Calculated properties

KVOF3 in C2/m / r2SCAN+U / me* 16.00 m_e
SrBeGeO4 in I-4 / r2SCAN meta-GGA / me* 0.46 m_e
BaEr2S4 in Pnma / r2SCAN meta-GGA / me* 0.50 m_e
ordered GeSe0.5S0.5 in R3m / r2SCAN+rVV10 / me* 0.35 m_e
Ba3PdSn2O9 in P-3m1 / r2SCAN meta-GGA / me* 0.47 m_e
Tl2PbRuF8 in P2/m / r2SCAN meta-GGA / me* 37.00 m_e
C16H20CuN14 in P-1 / r2SCAN+rVV10 / me* 32.00 m_e
GdSeF in P4/nmm / r2SCAN meta-GGA / me* 0.49 m_e